We ran HSE06 on rhombohedral Rb₂TiTeO₆ [No. 146] and found that its net magnetic moment is 0.00 μB per atom. When Zr2NbGe2 [P4/mbm] is calculated with r2SCAN, the net magnetic moment is 0.00 μB per atom. We ran r2SCAN on tetragonal Sc₂Zr₃Ge₄ [No. 92] and found that its net magnetic moment is 0.00 μB per atom. When hexagonal Ag₃Ga [No. 187] is calculated with r2SCAN+rVV10, the net magnetic moment is 0.00 μB per atom. When hexagonal DyCuSi [No. 194] is calculated with r2SCAN (remark: 4f moments left out), the net magnetic moment is 0.00 μB per atom. When monoclinic Cu₂NiO₄ [No. 15] is calculated with r2SCAN, the net magnetic moment is 0.00 μB per atom. We ran r2SCAN on hexagonal LuSi₂ and found that its net magnetic moment is 0.00 μB per atom. When BaIr2Sn2 [P4/nmm] is calculated with r2SCAN+rVV10, the net magnetic moment is 0.00 μB per atom. We ran r2SCAN on hexagonal MgRh₆SiAs₃ [No. 187] and found that its net magnetic moment is 0.00 μB per atom. When olivine-type LiMgPO₄ is calculated with r2SCAN, the net magnetic moment is 0.00 μB per atom. When tetragonal ZnGaAlTe₄ [No. 82] is calculated with r2SCAN, the net magnetic moment is 0.00 μB per atom. We ran r2SCAN on trigonal AgScSe₂ [No. 164] and found that its net magnetic moment is 0.00 μB per atom. We ran r2SCAN on ThIrGa [P-62m] and found that its net magnetic moment is 0.00 μB per atom. When MnWO4 [P2/c] is calculated with HSE06, the net magnetic moment is 0.00 μB per atom. We ran r2SCAN on La4Bi2O9 [P1] and found that its net magnetic moment is 0.00 μB per atom. When tetragonal LiPb₃ [No. 139] is calculated with r2SCAN, the net magnetic moment is 0.00 μB per atom. When triclinic Ag₈IrV₇F₄₈ [No. 2] is calculated with r2SCAN (remark: the magnetic order is undecided), the net magnetic moment is 0.03 μB per atom. We ran r2SCAN on trigonal LaNb₇O₁₉ [No. 150] and found that its net magnetic moment is 0.00 μB per atom. When orthorhombic CsPbIBr₂ [No. 62] is calculated with r2SCAN+rVV10, the net magnetic moment is 0.00 μB per atom. We ran r2SCAN+rVV10 on orthorhombic AgCd₂InS₄ [No. 31] and found that its net magnetic moment is 0.00 μB per atom. When triclinic NiSc₇W₁₂O₄₈ [No. 1] is calculated with r2SCAN (remark: the magnetic order is undecided), the net magnetic moment is 0.04 μB per atom. When monoclinic ordered LiTa₀.₉₃₇₅Nb₀.₀₆₂₅O₃ [No. 8] is calculated with r2SCANh, the net magnetic moment is 0.00 μB per atom. We ran r2SCAN+rVV10 on Cd2MnTe3 [P3m1] and found that its net magnetic moment is 0.00 μB per atom. When orthorhombic Fe₁₃Pt₃ [No. 38] is calculated with r2SCAN, the net magnetic moment is 2.40 μB per atom.